First-principles data

Q: What does r2SCAN give for a (110)-oriented surface of YCr<sub>4</sub>Al<sub>8</sub> intermetallic [I4/mmm] (terminated by half a layer of Cr over 2 Al)?
A: The surface energy is 1.78 J/m².

Q: What does r2SCAN+rVV10 give for the v<sub>Al</sub><sup>0</sup> defect in BaInAlTe<sub>4</sub> (barium indium aluminum telluride) [P4/nbm] (under aluminum-rich conditions)?
A: The formation energy is 3.64 eV.

Q: What does HSE06 give for the Nd<sub>Hg</sub> defect in HgInAsSe [R3m] (remark: 4f levels left out)?
A: The transition level above valence band (+1/0) is 0.20 eV and the transition level below conduction band (+1/0) is 0.00 eV.

Q: What does r2SCAN with HSE06 band edges give for the La<sub>i</sub> defect in lanthanum dititanate [P2<sub>1</sub>] (remark: further charges may be stable)?
A: The transition level above valence band (+3/+2) is 3.80 eV and the transition level below conduction band (+3/+2) is 0.68 eV.